Computed values

formula	symmetry	system	method	remark	result
Cu2GeSTe2	Imm2	(100) slab, 6.2 Å film	PBEsol	-	work function 4.88 eV
AcFePb2O6	R3	Bi dopant on a Pb site (Bi(Pb)) (site 2 of 2), 1 in 6	r2SCAN	doubtful: the moment doesn't fit the electron count, so bands are partly filled on this k-mesh	total spin magnetic moment of the cell 14.11 μ_B; highest spin moment of any atom 3.998 μ_B
NpRu2Si2	I4/mmm	-	PBEsol+SOC	-	net magnetization 0.57 μ_B/atom
Cs2SnCl4I2	I4/mmm	-	PET-OMAD-S (machine-learned potential)	-	bulk modulus 10 GPa
L10 AuCu	P4/mmm	Ti dopant on a Cu site (Ti(Cu)), 1 in 16	r2SCAN	-	substitution energy E_sub -0.76 eV
Mg2RuPt9	P4/mmm	-	optB86b-vdW	-	density of states within about 0.4 eV of the Fermi energy 0.978 states/eV per atom
InBi	P4/nmm	(101) slab, 10.4 Å film	PBEsol	-	avg. NN distance rNN 3.080 Å; film thickness t from the outermost nuclear positions 8.024 Å; shortest interatomic distance 3.051 Å
Ti5In3	Cmmm	-	WC	-	density of states within about 0.4 eV of the Fermi energy 1.248 states/eV per atom
L21 TaCo2Al	-	Si dopant on an Al site (Si(Al)), 1 in 8	SCAN+rVV10	-	density of states within about 0.4 eV of the Fermi energy 0.176 states/eV per atom; spin polarization P close to the Fermi level 98.84 %; total spin magnetic moment of the cell 17 μ_B; highest spin moment of any atom 1.212 μ_B
Ga5PAs3Sb	R3m	-	B1WC	-	calculated largest Eg near the Fermi energy 0.497 eV; calculated energy gap between occupied and unoccupied states 0.497 eV
AuAlClBr3	P1	-	r²SCAN+D3(BJ)	-	volume 31.0 Å³ per atom
HfZr2NbN4	P4/mmm	(110) surface, 6.7 Å film	HSE06	-	work function 2.12 eV
MgCdZn6O8	P3m1	-	PBEsol	-	calculated largest Eg near the Fermi energy 0.725 eV; calculated energy gap between occupied and unoccupied states 0.725 eV
Ca3Mg4La	P4/mmm	-	MS0	-	density of states within about 0.2 eV of the Fermi energy 0.962 states/eV per atom
Ba2CaScTi2O9	P-3m1	-	r2SCAN	-	formation enthalpy -3.28 eV atom⁻¹
MgBe2P2	P-3m1	(11-20) slab, 5.4 Å film	BLYP	-	calculated direct band gap 0.990 eV